| compound | space group | functional | ΔHf [eV per atom] |
|---|---|---|---|
| YGaO2Te | P4mm | r²SCAN | -2.28 |
| Na2HgSiS3Se | Cm | PBEsol+D3 | -0.86 |
| BaTl2As2 | R-3m | MACE-MPA-0 (machine-learned potential) | -0.40 |
| K1 Rb3 Se4 Zn2 | Cm | r²SCAN | -1.23 |
| B1 Mg2 Pd2 Pt4 | I4/mmm | r²SCAN | -0.69 |
| H1 I2 Tl1 | C2/c | LDA | -0.51 |
| RaPdO3 | P63mc | PBEsol | -1.50 |
| Cu2 In1 S4 Si1 | I-42m | LDA | -0.52 |